| formula | space group | case | theory | remark | result |
|---|---|---|---|---|---|
| ordered Cd0.25Zn0.75O | Amm2 | - | PBEsol | - | lowest zone-center optical phonon frequency (negative if imaginary) 34.99 cm⁻¹ |
| SrO3 | Aea2 | +4.5% shear, axes [100] and [010] | r2SCAN | - | lowest zone-center optical phonon frequency (negative if imaginary) 62.84 cm⁻¹; ε∞ (isotropic average) 2.860; isotropically averaged refractive index n(λ → ∞) 1.691 |
| AuCoP | P4/nmm | - | LDA | - | average volume per atom 13 Å^3/atom |
| Sr3Sn2O7 | Cmmm | - | HSE06 | - | theoretical band gap 3.6 eV |
| Sr2Ni4SiGe3 | Amm2 | - | MACE-MPA-0 (machine-learned potential) | - | ΔEf -0.5 eV/atom |
| InSbV2O8 | P2 | - | PET-MAD-S 1.6 (machine-learned potential) | - | average volume per atom 19 Å^3/atom |
| ordered CuBr1.5Cl0.5 | Pm | - | rVV10 | without LO-TO splitting | top zone-centre optical mode 258 cm⁻¹ |
| ZrZnGa2 | P4/mmm | - | HSE06 | - | bulk modulus B 109 GPa |
| Nb2Ru5Ir | Amm2 | - | HSE06 | - | average volume per atom 14 Å^3/atom |
| K2NaN9 | C2/m | - | PET-OMat-S (machine-learned potential) | - | average volume per atom 19 Å^3/atom |
| CsRb2Na3P2 | R-3m | - | PBEsol+D3(BJ) | doubtful | directionally averaged hole effective mass (harmonic mean) 1.542 m₀ |
| HRhS2 | Pmn21 | -2% biaxial strain in the (010) plane | PET-OMAD-S+D3(BJ) (machine-learned potential) | - | E_strain 6.159 meV atom⁻¹; half-trace of the in-plane stress tensor (compression negative) -3.483 GPa |
| KLiTa2O6 | Fm-3m | - | BLYP | doubtful: the cell and its end members may not have kept one structure | enthalpy of mixing ΔH_mix from the Pm-3m end members KTaO3 and LiTaO3 4.641 meV atom⁻¹ |
| InB3P3Sb | P3m1 | - | SevenNet-0 (machine-learned potential) | - | average volume per atom 16 Å^3/atom |
| BaCuGe3 | I4mm | in the BaAuGe3 lattice | r2SCAN | - | mean nearest-neighbor separation 2.775 Å; Cu-site bond length averaged over the 5 nearest neighbours 2.592 Å |
| Sc2Zr2CoNiZn2 | I4mm | under 4 GPa | PBEsol | - | average volume per atom 16 Å^3/atom |
| alpha-trisilicon tetranitride | P31c | +1.5% (11-20) biaxial strain | PBEsol | - | E_strain 6.651 meV atom⁻¹; half-trace of the in-plane stress tensor (compression negative) 6.690 GPa |
| AcOH | R-3m | - | r2SCAN | - | ΔEf -2.4 eV/atom |
| RuCuAl6 | Fm-3m | - | SCAN | doubtful | DOS near EF (about ±0.2 eV) 0.373 states/eV per atom |
| SnPb3F4Br4 | Cm | - | rVV10 | - | electron band mass 0.35 m₀ |
| TlPbGaF6 | P3 | - | PBEsol | - | ρ 6.699 g cm⁻³; mean nearest-neighbor separation 2.057 Å; cell parameter a 5.730 Å; Pb-site bond length averaged over the 3 nearest neighbours 2.400 Å |
| CdRh2Al | Fm-3m | - | PBEsol+DMFT | - | maximum dynamically screened moment of a d shell in the paramagnetic state 0.041 μB; max. d-shell μ_inst 1.108 μB; quasiparticle mass renormalization 1.136 |
| AgCuF6 | P312 | +1.2% shear strain between [11-20] and [1-100] | r²SCAN+D4 | - | highest spin moment of any atom 1.060 μB; E_strain 0.158 meV atom⁻¹; τ 0.368 GPa |
| SrIrZnCd | Cm | - | r²SCAN+rVV10 | - | average volume per atom 24 Å^3/atom |